1. chalcopyrite AgGaS2 in I-42d, #122, -3% biaxial strain parallel to (001): DFT-r2SCAN elastic strain energy 8.007 meV per atom, average in-plane stress (tensile positive) -2.033 GPa
2. W2Mo3N5 in P-6m2: DFT-r2SCAN mean density of states in a window of roughly ±0.2 eV centred on EF 0.568 states/eV per atom
3. Ca4Ru3IrGa2Si2 in Fmm2, #42: PET-MAD-S 1.6 (machine-learned potential) polycrystalline shear wave velocity 2.538 km s⁻¹, ΘD (elastic) 302.2 K
4. CdAg2TiS4 in I-4: OFR2 cell volume per atom 23 Å3/atom
5. SrMgTaPt2 in I-4m2: MACE-MPA-0 (machine-learned potential) Hill shear modulus 29.05 GPa, Hill Young's modulus EH 77.37 GPa, C11 120.6 GPa, C12 52.28 GPa, C13 61.46 GPa, C33 99.45 GPa
6. NbTiC2 in P4/mmm, on the lattice of ZrTiC2: DFT-PBEsol in-plane ρλ product 10.21 10⁻¹⁶ Ω m², ρ0 × λ (∥ c) 9.873 10⁻¹⁶ Ω m²
7. TiPd3Zn2 in P4/mmm, #123: DFT-HSE06 cell volume per atom 15 Å3/atom
8. CdCN2 in R-3m, #166, +0.5% biaxial strain parallel to (0001): DFT-HSE06 calculated electronic band gap 3.6 eV